Calculated properties

When Al$_{2}$SiSe in I-42d is calculated with HSE, the calculated smallest direct gap is 1.97 eV. When Nb$_{2}$Te$_{9}$ in P-1 (temperature: 300, bands: hse06, carriers: holes, doping: 19) is calculated with perturbation theory (r²SCAN), the optical dielectric constant (AMSET input) is 13.4. When BeCdSn2Sb4 in I-42m is calculated with r²SCAN+rVV10, the phonon mean free path at 50% cumulative lattice thermal conductivity at room temperature (BTE, r2SCAN) is 330.7 nm, the four-phonon contribution to the total scattering rate of heat-carrying phonons at room temperature (BTE, r2SCAN) is 14.0 % and the relative increase in κ$_{ph}$ at room temperature with all elements monoisotopic (r²SCAN including dispersion forces) is 1.8 %. When cinnabar (HgS) in P3221 is calculated with HSE06+D3, the net magnetic moment μ is 0.00 μ_B/atom. We ran r²SCAN on EuRhIn$_{2}$ in Cmcm and found that its max. atomic moment is 6.73 μ_B, its saturation magnetisation μ_0M_s is 0.88 T, its magnitude of the spin polarisation of the Fermi-level density of states is 39 % and its E(lowest non-FM order) − E(FM) is 6 meV per magnetic atom. We ran vdW-DF-cx on InAlS2 in P3m1 and found that its formation energy from the elements is -0.73 eV/atom. When BaBiSb in P21/m is calculated with vdW-DF-cx, the calculated band gap E$_{g}$ is 0.00 eV. When Sc$_{2}$(CN$_{2}$)$_{3}$(01-12) surface in R-3c is calculated with r²SCAN, the surface energy is 0.55 J m⁻². We ran r²SCAN on CsTeSe$_{3}$ in P2$_{1}$/c and found that its calculated Kane energy E$_{P}$ of the lowest direct interband transition is 0.42 eV. We ran AMSET without the carriers' screening of phonons (r²SCAN's bands fitted to HSE06's, with spin-orbit coupling) on Cs$_{2}$Te$_{3}$ in Cmc2$_{1}$ and found that its relative contribution of polar optical phonons to hole scattering in the pure crystal at 600 K is 84 %, its AMSET p-type PF_best/PF_worst at 600 K and the optimal doping for the best axis is 16.6, its peak thermoelectric power factor (PF) for holes along the most favorable axis calculated with AMSET at 600 K is 4.8 μW/(cm K²), its p-type conductivity at p = 10¹⁹ cm⁻³ and 600 K (AMSET) is 2 S/cm and its μ$_{p}$ from AMSET at 600 K and 10¹⁹ holes/cm³ is 1 cm² V⁻¹ s⁻¹. When Y$_{5}$Se$_{7}$ in C2/m (gap: HSE06, wavelength: 193, period: 40, width: 12, height: 150) is calculated with r²SCAN+rVV10, with independent particles, the n (film, λ = 193 nm) is 2.00 and the optical constant k of the film at 193 nm is 1.91. We ran r²SCAN+rVV10 with the gap of HSE06, with independent particles on TlWSbO$_{6}$ in Ima2 and found that its largest principal refractive index in the long-wavelength limit is 2.11 and its Wemple–DiDomenico oscillator energy is 7.6 eV. When Li$_{3}$Ni$_{2}$Al$_{3}$ in P-62m is calculated with r²SCAN, the formation energy from the elements is -0.37 eV/atom. When SmFeCo in Imma is calculated with r²SCAN, the compression modulus is 99 GPa. We ran r²SCAN on PdAu$_{7}$ in Fm-3m and found that its compression modulus is 158 GPa. When CaLa$_{4}$Si$_{3}$O$_{13}$ in P6$_{3}$ is calculated with r²SCAN, the formation energy from the elements is -3.57 eV/atom. We ran r²SCAN on the (001) surface of Ba3HfTa4O15 in Pc and found that its surface energy is 1.06 J m⁻². When SnV$_{2}$O$_{6}$ in P4$_{2}$/mnm (temperature: 300, grain: 20) is calculated with Boltzmann equation in r²SCAN, the mean relative phonon linewidth at room temperature (BTE, r2SCAN) is 3.45 % and the wave-like tunneling fraction of the lattice thermal conductivity at room temperature from the Boltzmann transport equation with r2SCAN is 12.55 %. We ran r²SCAN+rVV10 on CuGaSnS4 in Imma (temperature: 300) and found that its maximum directional lattice thermal conductivity at room temperature from the Boltzmann transport equation with r2SCAN is 5.75 W m⁻¹ K⁻¹, its isotope-pure κ$_{ph}$ at room temperature, averaged over directions (BTE, r2SCAN) is 5.44 W m⁻¹ K⁻¹, its four-phonon contribution to the total scattering rate of heat-carrying phonons at room temperature (BTE, r2SCAN) is 8.1 %, its phonon mean free path at 50% cumulative lattice thermal conductivity at room temperature (BTE, r2SCAN) is 112.9 nm, its phononic thermal conductivity κ$_{ph}$ parallel to the crystallographic a axis at room temperature from the BTE at the r2SCAN level is 5.75 W m⁻¹ K⁻¹ and its lattice thermal conductivity along the b axis at room temperature (BTE, r2SCAN) is 5.03 W m⁻¹ K⁻¹. We ran r²SCAN on Ga$_{6}$Se$_{7}$ in P2$_{1}$/m and found that its compression modulus is 24 GPa. We ran perturbation theory (r²SCAN) on AgZn$_{2}$InS$_{4}$ in I-4 (temperature: 600, bands: hse06, carriers: electrons, doping: 19) and found that its optical dielectric constant (AMSET input) is 6.0. When Mg$_{2}$Zn$_{2}$TeSe$_{3}$ in C2 is calculated with HSEsol, the static ε$_{r}$ is 8.1. We ran r²SCAN+rVV10 on CaAs in P-62m and found that its net magnetic moment μ is 0.00 μ_B/atom. We ran r²SCAN on Y$_{5}$Au$_{2}$ in C2/c and found that its formation energy from the elements is -0.58 eV/atom. We ran r²SCAN on the (110) surface of Mn5Fe2 in C2/c and found that its surface energy is 1.88 J m⁻². We ran r²SCAN on Ni$_{2}$ZnSi$_{2}$ in P-3m1 and found that its cell volume per atom is 12.5 Å³/atom. When Zr$_{2}$Ag in I4/mmm (spin-orbit: if heavy) is calculated with r²SCAN with the coupling to phonons, the r2SCAN electronic specific heat coefficient γ, including any spin-orbit correction is 4.99 mJ/(mol K²). When Sc$_{4}$Co$_{7}$Ge$_{6}$ in Im-3m is calculated with r²SCAN+rVV10, the max. atomic moment is 0.86 μ_B, the saturation magnetisation μ_0M_s is 0.00 T and the magnitude of the spin polarisation of the Fermi-level density of states is 0.00 %. When HfSn$_{2}$ in P6$_{2}$22 is calculated with r²SCAN, the formation energy from the elements is -0.26 eV/atom. We ran r²SCAN on Li$_{2}$Ta$_{4}$O$_{11}$(11-20) surface in R-3c and found that its surface energy is 1.10 J m⁻². We ran r²SCAN on alpha-Li$_{3}$AlH$_{6}$ and found that its maximum directional lattice thermal conductivity at room temperature from the Boltzmann transport equation with r2SCAN is 6.92 W m⁻¹ K⁻¹. When Ba$_{2}$Ti$_{3}$O$_{8}$ in P4bm is calculated with r²SCAN, the net magnetic moment μ is 0.00 μ_B/atom.